the reaction POF(g) → PO(g) + F(g) was studied in ωB97M-V//ωB97X-D3(BJ) (remark: not checked against measurements), where its 0 K bond dissociation energy equals 5.68 eV.

the gas-phase dissociation GaH2(SiMe3) → GaH2 + SiMe3 was studied in PBE0-D3(BJ)//ωB97X-D3(BJ) (remark: not checked against measurements), where its 0 K bond dissociation energy equals 2.86 eV.

the gas-phase dissociation CoCp(CNMe) → Co(CNMe) + Cp (CNMe: methyl isocyanide) was studied in ωB97M-V//ωB97X-D3(BJ) (remark: not checked against measurements; spin-contaminated), where its 0 K bond dissociation energy equals 3.81 eV.

the gas-phase dissociation GaH3(C2H4) → GaH3 + C2H4 was studied in B2GP-PLYP-D3(BJ)//ωB97X-D3(BJ) (remark: not checked against measurements), where its 0 K bond dissociation energy equals 0.35 eV.

the gas-phase dissociation SnMe3(vinyl) → SnMe2(vinyl) + CH3 was studied in CCSD(T)//ωB97X-D3(BJ) (remark: not checked against measurements), where its 0 K bond dissociation energy equals 2.99 eV.

Within B2GP-PLYP-D3(BJ)//ωB97X-D3(BJ), the gas-phase dissociation CH2FCN → CH2F + CN (parent molecule: fluoroacetonitrile) (remark: not checked against measurements) is found to have a 0 K bond dissociation energy of 5.07 eV.

the gas-phase dissociation SiH3(Me-amd) → SiH3 + Me-amd (Me-amd: N,N'-dimethylacetamidinato) was studied in PBE0-D3(BJ)//ωB97X-D3(BJ) (remark: not checked against measurements), where its 0 K bond dissociation energy equals 3.72 eV.

the removal of NH2 from gaseous ZrF(NH2) to leave ZrF was studied in B2GP-PLYP-D3(BJ)//ωB97X-D3(BJ) (remark: not checked against measurements; a ground state's spin is unsure; spin-contaminated), where its 0 K bond dissociation energy equals 4.30 eV.

the reaction LuI2(g) → LuI(g) + I(g) was studied in B2GP-PLYP-D3(BJ)//ωB97X-D3(BJ) (remark: not checked against measurements), where its 0 K bond dissociation energy equals 3.00 eV.

the reaction AgCl(C2H4)(g) → Ag(C2H4)(g) + Cl(g) was studied in ωB97M-V//ωB97X-D3(BJ) (remark: not checked against measurements), where its 0 K bond dissociation energy equals 4.30 eV.

Within r2SCAN-D4//ωB97X-D3(BJ), the removal of NH2 from gaseous Sn(NH2)4 to leave Sn(NH2)3 (remark: not checked against measurements) is found to have a 0 K bond dissociation energy of 2.78 eV.

the gas-phase dissociation AlCl(OEt) → AlCl + OEt was studied in CCSD(T)//ωB97X-D3(BJ) (remark: not checked against measurements; a structure keeps a stray imaginary mode), where its 0 K bond dissociation energy equals 2.84 eV.

the removal of N2 from gaseous Rh(CO)(N2) to leave Rh(CO) was studied in CCSD(T)//ωB97X-D3(BJ) (remark: not checked against measurements; some of this molecule's thresholds have a large triples correction), where its 0 K bond dissociation energy equals 0.84 eV.

the removal of NH3 from gaseous InH(NH3) to leave InH was studied in CCSD(T)//ωB97X-D3(BJ) (remark: not checked against measurements), where its 0 K bond dissociation energy equals 0.34 eV.

the gas-phase dissociation PdCp(allyl) → PdCp + allyl was studied in ωB97M-V//ωB97X-D3(BJ) (remark: not checked against measurements; a structure keeps a stray imaginary mode), where its 0 K bond dissociation energy equals 2.79 eV.

the reaction Si2H4(g) → Si2H3(g) + H(g) (parent molecule: disilene) was studied in CCSD(T)//ωB97X-D3(BJ) (remark: not checked against measurements), where its 0 K bond dissociation energy equals 3.44 eV.

the gas-phase dissociation GeH2(OMe)2 → GeH(OMe)2 + H was studied in B2GP-PLYP-D3(BJ)//ωB97X-D3(BJ) (remark: not checked against measurements), where its 0 K bond dissociation energy equals 3.45 eV.

Within r2SCAN-D4//ωB97X-D3(BJ), the gas-phase dissociation GaMe2(CH2Ph) → GaMe2 + CH2Ph (remark: not checked against measurements) is found to have a 0 K bond dissociation energy of 2.48 eV.

Within PBE0-D3(BJ)//ωB97X-D3(BJ), the gas-phase dissociation n-C6H14 → nPr + nPr (parent molecule: hexane) (remark: not checked against measurements) is found to have a 0 K bond dissociation energy of 3.59 eV.

the fragmentation of AgI into silver and iodine atoms in the vapor phase was studied in B2GP-PLYP-D3(BJ)//ωB97X-D3(BJ) (remark: not checked against measurements; includes a large, rough spin-orbit shift), where its 0 K bond dissociation energy equals 2.37 eV.

Within B2GP-PLYP-D3(BJ)//ωB97X-D3(BJ), the gas-phase dissociation SiCl3(OMe) → SiCl3 + OCH3 (remark: not checked against measurements) is found to have a 0 K bond dissociation energy of 5.01 eV.

the reaction AlH2I(g) → AlH2(g) + I(g) was studied in r2SCAN-D4//ωB97X-D3(BJ) (remark: not checked against measurements), where its 0 K bond dissociation energy equals 3.55 eV.

the reaction NClBr2(g) → NBr2(g) + Cl(g) was studied in B2GP-PLYP-D3(BJ)//ωB97X-D3(BJ) (remark: not checked against measurements), where its 0 K bond dissociation energy equals 1.55 eV.

the gas-phase dissociation IrH(CO)4 → IrH(CO)3 + CO was studied in PBE0-D3(BJ)//ωB97X-D3(BJ) (remark: not checked against measurements), where its 0 K bond dissociation energy equals 1.34 eV.

the gas-phase dissociation AuCl(PH3) → AuCl + PH3 was studied in PBE0-D3(BJ)//ωB97X-D3(BJ) (remark: not checked against measurements), where its 0 K bond dissociation energy equals 2.44 eV.

the gas-phase dissociation SiH(NH2)3 → Si(NH2)3 + H was studied in PBE0-D3(BJ)//ωB97X-D3(BJ) (remark: not checked against measurements), where its 0 K bond dissociation energy equals 3.83 eV.

Within ωB97M-V//ωB97X-D3(BJ), the removal of NH3 from gaseous Mo(CO)(NH3) to leave Mo(CO) (remark: not checked against measurements) is found to have a 0 K bond dissociation energy of 1.12 eV.

Within ωB97M-V//ωB97X-D3(BJ), the removal of NSi2H6 from gaseous InCl2(NSi2H6) to leave InCl2 (remark: not checked against measurements) is found to have a 0 K bond dissociation energy of 3.22 eV.

Within B2GP-PLYP-D3(BJ)//ωB97X-D3(BJ), the reaction GeF2(g) → GeF(g) + F(g) (remark: not checked against measurements) is found to have a 0 K bond dissociation energy of 5.63 eV.

the gas-phase dissociation Rh(acac)(chd) → Rh(acac) + chd (acac: acetylacetonato, chd: 1,3-cyclohexadiene) was studied in ωB97M-V//ωB97X-D3(BJ) (remark: not checked against measurements; a ground state's spin is unsure; spin-contaminated), where its 0 K bond dissociation energy equals 2.94 eV.

the gas-phase dissociation TaCl4(OtBu) → TaCl4 + OtBu was studied in PBE0-D3(BJ)//ωB97X-D3(BJ) (remark: not checked against measurements), where its 0 K bond dissociation energy equals 4.17 eV.

Within ωB97M-V//ωB97X-D3(BJ), the gas-phase dissociation SiH3(NHtBu) → SiH2(NHtBu) + H (remark: not checked against measurements) is found to have a 0 K bond dissociation energy of 3.85 eV.